Simulation summary

(101) surface of α-cristobalite SiO$_{2}$ with a single-silanol density of 4.9 nm⁻², surface O atom (bonded to Si, and to Ir of the adsorbate; accepting an H bond from O; 0.5 Å below the adsorbate-free surface's top heavy atom) beside the adsorbed product of the step O-H* + Ir(EtCp)(cod) → O-Ir(cod)* + EtCpH (cod = 1,5-cyclooctadiene), adsorption density 0.61 nm⁻² by r2SCAN+rVV10 (remark: the product may have lower forms) → bond length O-Si 1.59 Å, bond length O-Ir (to the adsorbate) 2.06 Å, hydrogen-bond length from H to its acceptor (accepted from O) 2.08 Å